Calculated properties

[EV93] (100) AuPt surface (space group Cmmm), 8.3 Å film: work function = 4.40 eV
[OFR2] (101) AgCaF4 surface (space group I41/a), 9.9 Å film: work function = 6.68 eV
[HSE06] (101) Ga3NbZr4 surface (space group I4/mcm), 4.7 Å film: work function = 3.53 eV
[PBEsol] (10-10) PtB surface (space group P-3m1), 15.9 Å film (remark: doubtful): work function = 5.52 eV
[WC] (110) In5Y4Sr surface (space group P4/mmm), 8.0 Å film: work function = 3.24 eV
[HISS+SOC] AlSr, (10-10) surface slab, about 12 Å thick, with Ga for the outermost Al: work function = 2.68 eV
[LDA] (100) Al3Ca2 surface (space group Fdd2), 10.1 Å film: work function = 3.29 eV
[HSE06] (100) MoTi4N4 surface (space group I4/m), 13.2 Å film: work function = 2.82 eV
[LDA] RuMgO4, (001) surface slab, about 8 Å thick ({101} on the underlying tetragonal axes): work function = 5.80 eV
[HSE06] Sc3Se (space group Cmcm), (001) surface, 16.9 Å film: work function = 3.14 eV
[r²SCAN+SOC] (100) InCuAuPt surface (space group I-4m2), 8.0 Å film: work function = 4.43 eV
[HSE06] (010) Zn2Cu4Y3 surface (space group C2/m), 4.3 Å film: work function = 2.74 eV
[WC] (10-10) Sc2MgB6 surface (space group P6/mmm), 14.0 Å film: work function = 3.48 eV
[PBEsol] (110) CuPt2Co2 surface (space group Imm2), 6.4 Å film: work function = 5.35 eV
[PBEsol] (100) AlGaBa surface (space group P4/nmm), 11.1 Å film: work function = 2.81 eV
[HSE06] (100) InIr2Nb2 surface (space group P4/mbm), 3.8 Å film: work function = 4.34 eV